DFT results

| Compound | Symmetry | Functional | Result |
|---|---|---|---|
| Zr2Rh3Si | R-3m | r²SCAN | hyperbolic bandwidth 0.00 eV; mean interband ε″ (800–2500 nm) 39 |
| ZrSc3P3 | P2_13, cubic | r²SCAN | calculated band-gap energy 0.00 eV |